Simulation summary

In4Ag2Zr [P4/mmm]; PET-MAD-S 1.6 (machine-learned potential); K0: 69 GPa
Ti6Zr2HfCN2 [Cm]; PBEsol; K0: 146 GPa
NiTaP [P6_3/mmc]; PET-OMat-S (machine-learned potential); K0: 232 GPa
Y3Cu2Ag [P4/mmm]; PBEsol; K0: 78 GPa